Simulation summary

ordered In₀.₂₅Al₀.₇₅As [R3m, #160]
functional: GW (G₀W₀@PBEsol)
theoretical smallest direct gap: 1.732 eV

Hf4TiS6Se4 [P3m1], -0.5% uniaxial strain along [1-100]
functional: GLLB-SC
theoretical smallest direct gap: 0.829 eV

ordered In₀.₅Ga₀.₅P [Cmmm, #65], pressure: 1.5 GPa
functional: HSE06
theoretical smallest direct gap: 1.882 eV
experimental value: In0.5Ga0.5P (alloy, F-43m) at ambient pressure: band gap 1.92 eV (298 K, totally disordered alloy, near 1:1 Ga:In)

Rb₂YbCl₄ [I4/mmm, #139]
functional: PBEsol
theoretical smallest direct gap: 0.322 eV

Ba₂Mg₂SeS₃ [Pmm2, #25], -1% strain applied along the [001] axis
functional: HSE06
theoretical smallest direct gap: 3.131 eV

ScAlF₆ [Fm-3m, #225]
functional: HSE06
theoretical smallest direct gap: 9.242 eV

Ga₂AlSb₃ [C222, #21]
functional: evGW@r²SCAN
theoretical smallest direct gap: 1.344 eV

CdIn₄P₄Se [R3m, #160]
functional: LDA
theoretical smallest direct gap: 0.205 eV